{"compound": "P63/mmc ScTe(10-13) on P-1 Nb2Se9(010)", "method": "r²SCAN+rVV10", "shortest distance across [Å]": 2.44, "interface dipole [eV]": -2.00}
{"compound": "film of Fm-3m NbC(100) on I-42d CuGaS2(101)", "method": "r²SCAN+rVV10", "shortest distance across [Å]": 1.92, "interface dipole [eV]": -0.566}
{"compound": "R-3 Ba2BiSbO6(01-12) on Fm-3m NaCl(100)", "method": "r²SCAN+rVV10", "shortest distance across [Å]": 2.30}
{"compound": "film of P6_3/mmc Mg(0001) on Pm-3m CsCl(110)", "method": "r²SCAN+rVV10", "shortest distance across [Å]": 2.58}
{"compound": "film of Cmcm ZrSi(111) on R-3m RbSmSe2(10-14)", "method": "r²SCAN+rVV10", "shortest distance across [Å]": 2.79, "interface dipole [eV]": 0.885}
{"compound": "film of P4/mmm FePt(001) on Fd-3m Ge(100)", "method": "r²SCAN+rVV10", "shortest distance across [Å]": 2.54, "interface dipole [eV]": 0.610}
{"compound": "film of P6/mmm YSi2(10-11) on Cmc2_1 Ag5SbS4(010)", "method": "r²SCAN+rVV10", "shortest distance across [Å]": 2.15, "interface dipole [eV]": -1.05}
{"compound": "Fm-3m Ni(100) on Fd-3m MgAl2O4(100)", "method": "r²SCAN+rVV10", "shortest distance across [Å]": 1.93}